Calculated properties

Task: estimate the hybrid DFT (HSE06) result for the (11-20) surface plane of SnCdSrH2 [P3m1] (11.9 Å film).
Answer: IP 4.46 eV

Task: estimate the PBE+D3(BJ) result for a two-dimensional (2D) nanosheet of Sb4Se3S3 [Pmn21] (2 layers).
Answer: IP 5.18 eV

Task: estimate the hybrid DFT (HSE06) result for the (100) surface plane of PNbS4 [I-4] (11.3 Å film) (remark: doubtful: the cells may differ in a second way, such as a distortion that only some of them made, so their differences needn't come from the stated change).
Answer: IP 6.81 eV

Task: estimate the DFT-PBE result for the (111) surface plane of vacancy-ordered double perovskite SnRb2Cl6 (17.5 Å film).
Answer: IP 6.86 eV